Computed values

Within HSE06@PBE, zirconium replacing yttrium in monoclinic YLuF$_6$ in No. 10 (1 of 4 replaced) is found to have a calculated maximum bandgap in the neighbourhood of the Fermi energy of 7.500 eV, a calculated ε(lowest unoccupied) − ε(highest occupied) of 1.917 eV, a total magnetic moment per cell of 1 μB and a maximum local spin moment of 0.670 μB.
A neutral native sulfur interstitial in trigonal TaWS$_3$Te in No. 156 (24-atom simulation cell, with respect to the elemental phases) was studied in DFT-LDA (remark: doubtful: it includes the strain energy of another functional's geometry), where its ΔE$_f$ equals 2.41 eV.
A neutral manganese-on-tin antisite in rhombohedral MnTi$_2$SnO$_6$ in No. 146 (40-atom simulation cell, with respect to the elemental phases) was studied in GGA-PBEsol, where its ΔE$_f$ equals -0.27 eV.
Within vdW-DF-C09, tetragonal MgMnGe (100) in No. 129 (7.8 Å slab) (remark: doubtful: it includes the strain energy of another functional's geometry) is found to have an E$_{surf}$ of 1.69 J/m^2.
Within GGA-PBE, a substitutional phosphorus atom (site 1 of 2) in 4H-Ge in No. 194 (1 of 32 replaced) (remark: doubtful) is found to have a ΔE$_{sub}$ of 0.31 eV.
trigonal CoAu$_3$Cu$_2$Sn$_6$ (10-10) in No. 164 (7.2 Å slab) was studied in GGA-PBEsol, where its density of electronic states g(E) within roughly 0.2 eV on either side of the Fermi level equals 0.570 states/eV per atom.
Within r2SCAN meta-GGA, zirconium replacing hafnium in trigonal HfTi$_2$N$_3$ in No. 164 (x_Zr = 25%) (remark: doubtful: the k-mesh, or the interpolation on it, may be too coarse) is found to have a density of electronic states g(E) within roughly 0.4 eV on either side of the Fermi level of 0.373 states/eV per atom.
matlockite-type BaFI (100) in No. 129 (9.2 Å slab) was studied in PBE+D3(BJ), where its CBM depth below vacuum equals 1.48 eV.
tetragonal ordered Si$_{2.5}$Ge$_{1.5}$C (100) in No. 119 (5.4 Å slab) was studied in optB88-vdW (remark: doubtful: it includes the strain energy of another functional's geometry), where its E$_{surf}$ equals 1.32 J/m^2.
In the lab, bulk TiO2 (rutile, P42/mnm) shows a smallest direct gap of 3.2 eV. Within HSEsol, the (100) surface of rutile TiO2 in P42/mnm (4.6 Å film) is found to have a calculated direct gap E$_g$,dir of 4.911 eV.
Within GGA-PBE, NaCrSSe in R3m is found to have a maximum local spin moment of 2.811 μB.
orthorhombic PdIr$_3$Si$_8$ in No. 65 was studied in DFT-LDA, where its density of electronic states g(E) within roughly 0.4 eV on either side of the Fermi level equals 0.274 states/eV per atom.
A neutral tantalum-on-vanadium antisite (site 1 of 3) in trigonal TaVN$_2$ in No. 143 (36-atom supercell) was studied in TPSS (remark: doubtful), where its density of electronic states g(E) within roughly 0.4 eV on either side of the Fermi level equals 0.277 states/eV per atom.
The (11-20) surface of InAlN2 in R3m (6.6 Å film) was studied in HSE06@PBE, where its E$_{vac}$ − E$_{VBM}$ equals 6.04 eV.
monoclinic AgCuS$_2$ (010) in No. 14 (9.3 Å slab) was studied in GGA-PBE, where its mean distance to the closest neighbouring atom equals 2.291 Å, its geometric slab thickness excluding atomic radii equals 7.930 Å and its minimum distance between any two atoms equals 2.190 Å.
Within r2SCAN+D3(BJ), a neutral molybdenum-on-tantalum antisite (site 2 of 2) in orthorhombic Ta$_2$TiMoS$_8$ in No. 25 (24-atom supercell) is found to have a density of electronic states g(E) within roughly 0.4 eV on either side of the Fermi level of 0.540 states/eV per atom.